Simulation summary

- La2Sc2SnSi (I4mm): DFT-PBEsol formation energy per atom -0.65 eV per atom